Calculated properties

L12 TaRh$_3$ was studied in OFR2, where its DOS near E$_F$ (about ±0.4 eV) equals 0.588 states/eV per atom.